Computed values

VIn₃Se₄ [I4̄3m, #217]; DFT (PBE); largest principal effective mass of holes 1.62 m₀; valence-band DOS effective mass 5.17 m₀; splitting between the top two valence bands at the VBM 0.32 eV; minimum splitting between the top two valence bands near the VBM 0.08 eV; N_v*K* (electrons) 5.2
pyrite-type ZnSe₂; r2SCAN meta-GGA; static dielectric constant ε_0 in the Fröhlich polaron model 20.9